Computed values

crystal & symmetry & case & method & remark & result \\
\hline
La$_{2}$Ti$_{2}$O$_{5}$Se$_{2}$ & C2/m & - & HSE06 + spin-orbit coupling & - & intrinsic conductivity per unit relaxation time (σ/τ) at T = 900 K 0.00063 ×10¹⁸ per Ω m s \\
tetragonal SrCuO$_{2}$ & - & - & PBEsol+U & - & static k value 17.1 \\
CrV$_{2}$MoO$_{6}$ & R3 & T = 300 K & r2SCAN+U & - & wavenumber below which modes carry 50% of the heat in a polycrystal with 100 nm grains 120 cm-1; wavenumber below which modes carry 90% of the heat in a polycrystal with 100 nm grains 253 cm-1 \\
magnesium orthotellurate (Mg$_{3}$TeO$_{6}$) & R$\bar{3}$ & - & r2SCAN & - & high-frequency relative permittivity 3.12; ionic dielectric constant ε$_{ion}$ 5.58; refractive index (RI) 1.77; birefringence 0.014; R (below E$_{g}$) 0.077; electronic polarisability 10.9 Å³ per formula unit \\
BaSn$_{3}$ & P6$_{3}$/mmc & - & PBEsol + spin-orbit coupling & - & plasma frequency ω$_{p}$ 4.8 eV; rms electron speed at E$_{F}$ 0.83 ×10⁶ m/s; N(E$_{F}$) for both spins 0.39 per eV per atom; electron–phonon coupling constant λ 0.58; electron–phonon transport coupling constant λ$_{tr}$ 0.68; median phonon energy weighted by α_tr²F(ω)/ω 8.3 meV \\
Bi$_2$Ir & P2$_1$/c & conduction-band electrons & r2SCAN + spin-orbit coupling & The undoped crystal's own electrons and holes change the coefficient by 10 μV/K or more up to 10¹⁹ per cm³ at 300 K, up to 10²⁰ at 600 K and up to 10²⁰ at 900 K, and the second set's often at heavier doping and lower temperature too. Those values, of which some even have their sign reversed, hang on the overlap, and on giving electrons and holes the same relaxation time. HSE06 gives these bands a gap of 0.07 eV & Seebeck coefficient at 300 K and a carrier concentration of 1e+18 cm⁻³ 22 μV K⁻¹; Seebeck coefficient at 300 K and a carrier concentration of 1e+19 cm⁻³ -4 μV K⁻¹; Seebeck coefficient at 300 K and a carrier concentration of 1e+20 cm⁻³ -71 μV K⁻¹; Seebeck coefficient at 300 K and a carrier concentration of 1e+21 cm⁻³ -45 μV K⁻¹ \\
Ca$_{2}$MgTeO$_{6}$ & P2$_{1}$/c & p-type conduction & r2SCAN + spin-orbit coupling & The holes are so heavy that they may hop rather than move in bands, which the calculation assumes & Seebeck coefficient at 300 K and a carrier concentration of 1e+18 cm⁻³ 766 μV K⁻¹; Seebeck coefficient at 300 K and a carrier concentration of 1e+19 cm⁻³ 567 μV K⁻¹; Seebeck coefficient at 300 K and a carrier concentration of 1e+20 cm⁻³ 370 μV K⁻¹; Seebeck coefficient at 300 K and a carrier concentration of 1e+21 cm⁻³ 179 μV K⁻¹ \\
CoGaAlO$_{4}$ & P4$_{1}$22 & T = 600 K & r2SCAN+U & - & intragranular κ$_{lat}$ along the a axis (grain size 100 nm) 5.1 W/m·K; single-grain lattice thermal conductivity κ$_{l}$ (b axis, 100 nm grain) 5.1 W/m·K; c-axis lattice thermal conductivity of a single 100 nm grain 5.8 W/m·K \\
BaSrZrSnO6 & F-43m & - & r2SCAN & has imaginary modes; without LO-TO splitting & top zone-centre optical mode 807 cm-1 \\
Ba$_{2}$BiO$_{4}$ & P1 & - & r2SCAN + spin-orbit coupling & The undoped crystal's own electrons and holes change the coefficient by 10 μV/K or more up to 10¹⁹ per cm³ at 300 K, up to 10²⁰ at 600 K and up to 10²⁰ at 900 K, and the second set's often at heavier doping and lower temperature too. Those values, of which some even have their sign reversed, hang on the gap, and on giving electrons and holes the same relaxation time. r2SCAN usually makes a gap too narrow. HSE06 gives these bands a gap of 0.59 eV & intrinsic conductivity per unit relaxation time (σ/τ) at T = 300 K 0.075 ×10¹⁸ per Ω m s; intrinsic conductivity per unit relaxation time (σ/τ) at T = 600 K 1.4 ×10¹⁸ per Ω m s; intrinsic conductivity per unit relaxation time (σ/τ) at T = 900 K 4.5 ×10¹⁸ per Ω m s \\
silicon ditelluride (SiTe$_{2}$) & I$\bar{4}$2d & - & r2SCAN and r2SCAN+rVV10 & signs depend on the cell's orientation & bare electronic contribution to r$_{41}$ -4.27 pm/V; bare electronic contribution to r$_{63}$ -4.20 pm/V \\
CuScZrS4 & Imma & at 600 K & r2SCAN & - & cutoff frequency for 50% of the phonon heat transport 42 cm-1; cutoff frequency for 90% of the phonon heat transport 108 cm-1 \\
NiSeO4 & Cmcm & at 300 K & r2SCAN+U & - & wavenumber below which modes carry 50% of the heat in a polycrystal with 100 nm grains 98 cm-1; wavenumber below which modes carry 90% of the heat in a polycrystal with 100 nm grains 210 cm-1 \\
CaSiTeO6 & P312 & holes & HSE06 + spin-orbit coupling & The holes are so heavy that they may hop rather than move in bands, which the calculation assumes & Seebeck coefficient at 600 K and a carrier concentration of 1e+18 cm⁻³ 886 μV K⁻¹; Seebeck coefficient at 600 K and a carrier concentration of 1e+19 cm⁻³ 688 μV K⁻¹; Seebeck coefficient at 600 K and a carrier concentration of 1e+20 cm⁻³ 489 μV K⁻¹; Seebeck coefficient at 600 K and a carrier concentration of 1e+21 cm⁻³ 291 μV K⁻¹ \\
LaPdScTe$_{3}$ & P2$_{1}$/m & - & r2SCAN + spin-orbit coupling & The undoped crystal's own electrons and holes change the coefficient by 10 μV/K or more up to 10²⁰ per cm³ at 300 K, up to 10²⁰ at 600 K and up to 10²⁰ at 900 K, and the second set's often at heavier doping and lower temperature too. Those values, of which some even have their sign reversed, hang on the overlap, and on giving electrons and holes the same relaxation time. r2SCAN can close a real gap. HSE06 gives these bands no gap & intrinsic conductivity per unit relaxation time (σ/τ) at T = 300 K 8.3 ×10¹⁸ per Ω m s; intrinsic conductivity per unit relaxation time (σ/τ) at T = 600 K 9.9 ×10¹⁸ per Ω m s; intrinsic conductivity per unit relaxation time (σ/τ) at T = 900 K 12 ×10¹⁸ per Ω m s \\
BaSn2O3 & Cmcm & - & r2SCAN & - & effective LO phonon energy ħω_LO 37 meV \\